HfSi5N8 [R-3m] was studied in PBE0@PBE, where its calculated minimum direct band gap equals 3.962 eV.

Within PET-MAD-S 1.6+D3(BJ) (machine-learned potential), rhombohedral InN2Sc [#166] (+2.4% uniaxial strain along [1-100], other dimensions held) is found to have a total energy per atom referenced to zero strain of 7.980 meV atom⁻¹ and a uniaxial stress (+ tensile, − compressive) of 8.846 GPa.